Simulation summary

We ran SevenNet-l3i5 (machine-learned potential) on a (100)-oriented BaPd$_{2}$Ag$_{4}$ surface in I4/mmm (3.5 Å slab) and found that its E$_{surf}$ is 0.89 J/m2.